{"formula": "As1 B1", "sg": "F-43m, No. 216", "case": "B-site Ge at the 30° As-core Shockley partial, Burgers vector 1/6⟨112⟩, line along ⟨110⟩, glide plane (111), core structure: glide set, with its core atoms paired along the line, one defect per 13.5 Å of line", "xc": "r²SCAN", "Ge nearest-neighbour distance at the dislocation core (q = -1) [Å]": 2.30, "Löwdin charge on Ge at the dislocation core in charge state -1 [e]": 0.15, "distance from the dislocation core center to the most stable site, q = -1 [Å]": 1.6, "excess Voronoi volume, in the undecorated dislocation core, of the lowest-energy site for defect charge -1 [%]": -0.2}
{"formula": "Ti", "sg": "P63/mmc", "case": "Ge on Ti's site at the top of the slip by 1/3[-12-10] on (10-10)", "xc": "r²SCAN", "remark": "this method probably overstates the magnetism", "d_min(Ge–X) at the site nearest the fault plane, X = any neighboring atom [Å]": 2.739, "shortest bond length of Ge in the bulk-like region away from the fault [Å]": 2.812}